We ran r2SCAN + harmonic transition-state theory on Iᵢ diffusion in scandium trialuminide (Al₃Sc) (space group Pm3̄m, #221) (at rest I takes a site of Al and pushes that atom out, under 1 bar each of HI and H2, as if the solution stayed dilute and no compound formed) (remark: not checked against measurements; the small cell strains the interstitial, raising its energy; the small cell strains the saddle, raising its energy) and found that its base-10 logarithm of the permeability in atoms per meter per second at 100 °C is -77.6, its base-10 logarithm of the permeability in atoms per meter per second at 400 °C is -35.4 and its base-10 logarithm of the permeability in atoms per meter per second at 800 °C is -15.8. We ran r2SCAN+rVV10 + harmonic transition-state theory on rescaled r2SCAN geometries and vibrations on Fᵢ diffusion in platinum (Pt) (space group Fm3̄m, #225) (in 1 bar HF + 1 bar H₂, dilute limit assumed, compound phases excluded) (remark: not checked against measurements; run without spin, though r2SCAN would give the crystal moments) and found that its base-10 logarithm of the permeability in atoms per meter per second at 100 °C is -60.4, its base-10 logarithm of the permeability in atoms per meter per second at 400 °C is -25.3 and its base-10 logarithm of the permeability in atoms per meter per second at 800 °C is -9.0. When Oᵢ diffusion in ScAl (space group Pm3̄m, #221) (in 1 bar H₂O + 1 bar H₂, dilute limit assumed, compound phases excluded) is calculated with RPBE + harmonic transition-state theory on rescaled r2SCAN geometries and vibrations (remark: not checked against measurements; beyond the dilute limit, so only a formal value), the base-10 logarithm of the permeability in atoms per meter per second at 100 °C is 21.2, the base-10 logarithm of the permeability in atoms per meter per second at 400 °C is 20.9 and the base-10 logarithm of the permeability in atoms per meter per second at 800 °C is 21.0. When F migration by the interstitial mechanism in NiAl (space group Pm-3m) (under 1 bar of F2, as if the solution stayed dilute and no compound formed) is calculated with r2SCAN + harmonic transition-state theory (remark: not checked against measurements), the base-10 logarithm of the permeability in atoms per meter per second at 100 °C is 11.7, the base-10 logarithm of the permeability in atoms per meter per second at 400 °C is 14.6 and the base-10 logarithm of the permeability in atoms per meter per second at 800 °C is 16.1. When Sᵢ diffusion in rhodium (Rh) (space group Fm3̄m, #225) (in 1 bar H₂S + 1 bar H₂, dilute limit assumed, compound phases excluded) is calculated with r2SCAN+rVV10 + harmonic transition-state theory on rescaled r2SCAN geometries and vibrations (remark: not checked against measurements; the small cell strains the saddle, raising its energy), the base-10 logarithm of the permeability in atoms per meter per second at 100 °C is -33.2, the base-10 logarithm of the permeability in atoms per meter per second at 400 °C is -9.6 and the base-10 logarithm of the permeability in atoms per meter per second at 800 °C is 1.4. When Oᵢ diffusion in cobalt aluminide (CoAl) (space group Pm3̄m, #221) (at 1 bar O₂, assuming a dilute solution and no compound formation) is calculated with r2SCAN+rVV10 + harmonic transition-state theory on rescaled r2SCAN geometries and vibrations (remark: not checked against measurements; run without spin, though r2SCAN would give the crystal moments; the barrier differs much at the rougher settings that chose the path), the base-10 logarithm of the permeability in atoms per meter per second at 100 °C is 10.4, the base-10 logarithm of the permeability in atoms per meter per second at 400 °C is 13.6 and the base-10 logarithm of the permeability in atoms per meter per second at 800 °C is 15.2. We ran r2SCAN+rVV10 + harmonic transition-state theory on rescaled r2SCAN geometries and vibrations on Br migration by the interstitial mechanism in Ru (space group P63/mmc) (in the fastest direction, within the (001) plane, under 1 bar each of HBr and H2, as if the solution stayed dilute and no compound formed) (remark: not checked against measurements; the small cell strains the interstitial, raising its energy; the small cell strains the saddle, raising its energy) and found that its base-10 logarithm of the permeability in atoms per meter per second at 100 °C is -127.6, its base-10 logarithm of the permeability in atoms per meter per second at 400 °C is -63.3 and its base-10 logarithm of the permeability in atoms per meter per second at 800 °C is -33.4. When Clᵢ diffusion in molybdenum (Mo) (space group Im3̄m, #229) (at 1 bar Cl₂, assuming a dilute solution and no compound formation) is calculated with r2SCAN+rVV10 + harmonic transition-state theory on rescaled r2SCAN geometries and vibrations (remark: not checked against measurements), the base-10 logarithm of the permeability in atoms per meter per second at 100 °C is -67.2, the base-10 logarithm of the permeability in atoms per meter per second at 400 °C is -29.5 and the base-10 logarithm of the permeability in atoms per meter per second at 800 °C is -12.0. We ran RPBE + harmonic transition-state theory on rescaled r2SCAN geometries and vibrations on O migration by the interstitial mechanism in Ni2Al3 (space group P-3m1) (in the fastest direction, within the (001) plane, under 1 bar each of H2O and H2, as if the solution stayed dilute and no compound formed) (remark: not checked against measurements; a lower path may have been missed; reaching this path from the most stable site may cost more; beyond the dilute limit, so only a formal value) and found that its base-10 logarithm of the permeability in atoms per meter per second at 800 °C is 15.8. We ran r2SCAN + harmonic transition-state theory on Nᵢ diffusion in IrAl (space group Pm3̄m, #221) (at 1 bar N₂, assuming a dilute solution and no compound formation) (remark: not checked against measurements; the real crystal is probably full of vacancies, unlike this ideal one) and found that its base-10 logarithm of the permeability in atoms per meter per second at 100 °C is -34.5, its base-10 logarithm of the permeability in atoms per meter per second at 400 °C is -10.9 and its base-10 logarithm of the permeability in atoms per meter per second at 800 °C is 0.1. When Oᵢ diffusion in dititanium nitride (Ti₂N) (space group P4₂/mnm, #136) (along [001], the fastest diffusion direction, p(H₂O) = p(H₂) = 1 bar, assuming a dilute solution and no compound formation) is calculated with PBEsol + harmonic transition-state theory on rescaled r2SCAN geometries and vibrations (remark: not checked against measurements; one saddle of the network is mostly a move of host atoms, with an assumed prefactor; beyond the dilute limit, so only a formal value), the base-10 logarithm of the permeability in atoms per meter per second at 100 °C is 36.4, the base-10 logarithm of the permeability in atoms per meter per second at 400 °C is 29.1 and the base-10 logarithm of the permeability in atoms per meter per second at 800 °C is 25.8. We ran RPBE + harmonic transition-state theory on rescaled r2SCAN geometries and vibrations on B migration by the interstitial mechanism in Ni3Al (space group Pm-3m) (under 1 bar each of B2H6 and H2, as if the solution stayed dilute and no compound formed) (remark: not checked against measurements; run without spin, though r2SCAN would give the crystal moments; beyond the dilute limit, so only a formal value) and found that its base-10 logarithm of the permeability in atoms per meter per second at 100 °C is 9.0, its base-10 logarithm of the permeability in atoms per meter per second at 400 °C is 17.5 and its base-10 logarithm of the permeability in atoms per meter per second at 800 °C is 21.5. We ran r2SCAN + harmonic transition-state theory on F migration by the interstitial mechanism in TiSi2 (space group Cmcm) (in the fastest direction, along [001], under 1 bar of F2, as if the solution stayed dilute and no compound formed) (remark: not checked against measurements) and found that its base-10 logarithm of the permeability in atoms per meter per second at 100 °C is 7.1, its base-10 logarithm of the permeability in atoms per meter per second at 400 °C is 11.9 and its base-10 logarithm of the permeability in atoms per meter per second at 800 °C is 14.2. When O migration by the interstitial mechanism in CoSi (space group P213) (under 1 bar each of H2O and H2, as if the solution stayed dilute and no compound formed) is calculated with r2SCAN + harmonic transition-state theory (remark: not checked against measurements), the base-10 logarithm of the permeability in atoms per meter per second at 100 °C is -42.2, the base-10 logarithm of the permeability in atoms per meter per second at 400 °C is -14.4 and the base-10 logarithm of the permeability in atoms per meter per second at 800 °C is -1.4. When Fᵢ diffusion in Ru₂Al₃ (space group I4/mmm, #139) (fastest direction, in the (001) plane, at 1 bar F₂, assuming a dilute solution and no compound formation) is calculated with RPBE + harmonic transition-state theory on rescaled r2SCAN geometries and vibrations (remark: not checked against measurements; the barrier differs much at the rougher settings that chose the path), the base-10 logarithm of the permeability in atoms per meter per second at 100 °C is 8.8, the base-10 logarithm of the permeability in atoms per meter per second at 400 °C is 12.8 and the base-10 logarithm of the permeability in atoms per meter per second at 800 °C is 14.8. When Sᵢ diffusion in palladium (Pd) (space group Fm3̄m, #225) (at 1 bar S₂, assuming a dilute solution and no compound formation) is calculated with r2SCAN+rVV10 + harmonic transition-state theory on rescaled r2SCAN geometries and vibrations (remark: not checked against measurements; run without spin, though r2SCAN would give the crystal moments; beyond the dilute limit, so only a formal value), the base-10 logarithm of the permeability in atoms per meter per second at 100 °C is 9.5 and the base-10 logarithm of the permeability in atoms per meter per second at 400 °C is 13.1. When Oᵢ diffusion in ruthenium monosilicide (RuSi) (space group Pm3̄m, #221) (at 1 bar O₂, assuming a dilute solution and no compound formation) is calculated with r2SCAN+rVV10 + harmonic transition-state theory on rescaled r2SCAN geometries and vibrations (remark: not checked against measurements; reaching this path from the most stable site may cost more), the base-10 logarithm of the permeability in atoms per meter per second at 100 °C is -12.0, the base-10 logarithm of the permeability in atoms per meter per second at 400 °C is 1.4 and the base-10 logarithm of the permeability in atoms per meter per second at 800 °C is 7.6. When Nᵢ diffusion in OsAl (space group Pm3̄m, #221) (at 1 bar N₂, assuming a dilute solution and no compound formation) is calculated with PBEsol + harmonic transition-state theory on rescaled r2SCAN geometries and vibrations (remark: not checked against measurements), the base-10 logarithm of the permeability in atoms per meter per second at 100 °C is -17.0, the base-10 logarithm of the permeability in atoms per meter per second at 400 °C is -1.2 and the base-10 logarithm of the permeability in atoms per meter per second at 800 °C is 6.2. We ran r2SCAN + harmonic transition-state theory on N migration by the interstitial mechanism in RhAl (space group Pm-3m) (under 1 bar each of NH3 and H2, as if the solution stayed dilute and no compound formed) (remark: not checked against measurements) and found that its base-10 logarithm of the permeability in atoms per meter per second at 100 °C is -27.6, its base-10 logarithm of the permeability in atoms per meter per second at 400 °C is -4.7 and its base-10 logarithm of the permeability in atoms per meter per second at 800 °C is 6.1. We ran r2SCAN + harmonic transition-state theory on Oᵢ diffusion in tungsten carbide (WC) (space group P6̄m2, #187) (along [001], the fastest diffusion direction, p(H₂O) = p(H₂) = 1 bar, assuming a dilute solution and no compound formation) (remark: not checked against measurements; a lower path may have been missed) and found that its base-10 logarithm of the permeability in atoms per meter per second at 100 °C is -77.0, its base-10 logarithm of the permeability in atoms per meter per second at 400 °C is -33.4 and its base-10 logarithm of the permeability in atoms per meter per second at 800 °C is -13.1. When F migration by the interstitial mechanism in Co (space group Fm-3m) (ferromagnetic, under 1 bar of F2, as if the solution stayed dilute and no compound formed) is calculated with RPBE + harmonic transition-state theory (remark: not checked against measurements), the base-10 logarithm of the permeability in atoms per meter per second at 100 °C is -8.1, the base-10 logarithm of the permeability in atoms per meter per second at 400 °C is 3.6 and the base-10 logarithm of the permeability in atoms per meter per second at 800 °C is 9.1. When Pᵢ diffusion in titanium aluminide (TiAl) (space group P4/mmm, #123) (parallel to [001] (fastest direction), P2 pressure of 1 bar, dilute-solution approximation, ignoring compound precipitation) is calculated with PBEsol + harmonic transition-state theory on rescaled r2SCAN geometries and vibrations (remark: not checked against measurements; run without spin, though r2SCAN would give the crystal moments; beyond the dilute limit, so only a formal value), the base-10 logarithm of the permeability in atoms per meter per second at 100 °C is 1.0. We ran r2SCAN + harmonic transition-state theory on Fᵢ diffusion in titanium monosilicide (TiSi) (space group Pnma, #62) (parallel to [010] (fastest direction), F₂ pressure of 1 bar, dilute-solution approximation, ignoring compound precipitation) (remark: not checked against measurements) and found that its base-10 logarithm of the permeability in atoms per meter per second at 800 °C is 16.6. When Hᵢ diffusion in molybdenum phosphide (MoP) (space group P6̄m2, #187) (fastest diffusion direction [001], 1 bar H₂, dilute limit assumed, tunneling and compound formation neglected) is calculated with r2SCAN + harmonic transition-state theory (remark: not checked against measurements), the base-10 logarithm of the permeability in atoms per meter per second at 100 °C is -6.5, the base-10 logarithm of the permeability in atoms per meter per second at 400 °C is 5.0 and the base-10 logarithm of the permeability in atoms per meter per second at 800 °C is 10.4. When H migration by the interstitial mechanism in IrSi (space group Pnma) (no tunneling, in the fastest direction, along [010], under 1 bar of H2, as if the solution stayed dilute and no compound formed) is calculated with RPBE + harmonic transition-state theory on rescaled r2SCAN geometries and vibrations (remark: not checked against measurements), the base-10 logarithm of the permeability in atoms per meter per second at 100 °C is 4.1, the base-10 logarithm of the permeability in atoms per meter per second at 400 °C is 10.9 and the base-10 logarithm of the permeability in atoms per meter per second at 800 °C is 14.0. When Sᵢ diffusion in nickel monosilicide (NiSi) (space group Pnma, #62) (parallel to [010], the direction of highest diffusivity, in S₂ gas at 1 bar, treated as a dilute solid solution with no compound phases, at equilibrium S replaces one Ni and pushes it off its site) is calculated with r2SCAN+rVV10 + harmonic transition-state theory on rescaled r2SCAN geometries and vibrations (remark: not checked against measurements; the small cell strains the saddle, raising its energy; the barrier within one plane is at rougher settings; one saddle of the network is mostly a move of host atoms, with an assumed prefactor; an unconverged hop may be higher; a lower path may have been missed), the base-10 logarithm of the permeability in atoms per meter per second at 100 °C is -40.9, the base-10 logarithm of the permeability in atoms per meter per second at 400 °C is -15.2 and the base-10 logarithm of the permeability in atoms per meter per second at 800 °C is -3.2. We ran RPBE + harmonic transition-state theory on rescaled r2SCAN geometries and vibrations on N migration by the interstitial mechanism in CuAl2 (space group I4/mcm) (in the fastest direction, along [001], under 1 bar each of NH3 and H2, as if the solution stayed dilute and no compound formed) (remark: not checked against measurements; beyond the dilute limit, so only a formal value) and found that its base-10 logarithm of the permeability in atoms per meter per second at 100 °C is 7.5, its base-10 logarithm of the permeability in atoms per meter per second at 400 °C is 14.7 and its base-10 logarithm of the permeability in atoms per meter per second at 800 °C is 18.3. When Brᵢ diffusion in iridium (Ir) (space group Fm3̄m, #225) (in 1 bar HBr + 1 bar H₂, dilute limit assumed, compound phases excluded) is calculated with RPBE + harmonic transition-state theory on rescaled r2SCAN geometries and vibrations (remark: not checked against measurements; the small cell strains the interstitial, raising its energy; the small cell strains the saddle, raising its energy), the base-10 logarithm of the permeability in atoms per meter per second at 100 °C is -150.5, the base-10 logarithm of the permeability in atoms per meter per second at 400 °C is -75.8 and the base-10 logarithm of the permeability in atoms per meter per second at 800 °C is -41.0. We ran r2SCAN + harmonic transition-state theory on Heᵢ diffusion in tungsten (W) (space group Im3̄m, #229) (He partial pressure 1 bar, ideal dilute solution model, compounds not considered) (remark: not checked against measurements; rough, as the barrier is comparable to kT) and found that its base-10 logarithm of the permeability in atoms per meter per second at 100 °C is -72.8, its base-10 logarithm of the permeability in atoms per meter per second at 400 °C is -33.1 and its base-10 logarithm of the permeability in atoms per meter per second at 800 °C is -14.7. We ran PBEsol + harmonic transition-state theory on rescaled r2SCAN geometries and vibrations on H migration by the interstitial mechanism in TiC (space group Fm-3m) (no tunneling, under 1 bar of H2, as if the solution stayed dilute and no compound formed) (remark: not checked against measurements) and found that its base-10 logarithm of the permeability in atoms per meter per second at 100 °C is 4.5, its base-10 logarithm of the permeability in atoms per meter per second at 400 °C is 11.2 and its base-10 logarithm of the permeability in atoms per meter per second at 800 °C is 14.3. We ran r2SCAN + harmonic transition-state theory on Hᵢ diffusion in divanadium nitride (V₂N) (space group P3̄1m, #162) (quantum tunneling not included, direction of highest diffusivity, lying in the (001) plane, H₂ pressure of 1 bar, extrapolated from the dilute limit neglecting compound formation) (remark: not checked against measurements; reaching this path from the most stable site may cost more) and found that its base-10 logarithm of the permeability in atoms per meter per second at 100 °C is 9.9, its base-10 logarithm of the permeability in atoms per meter per second at 400 °C is 13.8 and its base-10 logarithm of the permeability in atoms per meter per second at 800 °C is 15.7. When H migration by the interstitial mechanism in MoN (space group Pnma) (no tunneling, in the fastest direction, along [010], under 1 bar of H2, as if the solution stayed dilute and no compound formed) is calculated with PBEsol + harmonic transition-state theory on rescaled r2SCAN geometries and vibrations (remark: not checked against measurements; the defect's cell may have distorted, which slightly raises its energy), the base-10 logarithm of the permeability in atoms per meter per second at 100 °C is -21.4, the base-10 logarithm of the permeability in atoms per meter per second at 400 °C is -3.2 and the base-10 logarithm of the permeability in atoms per meter per second at 800 °C is 5.2.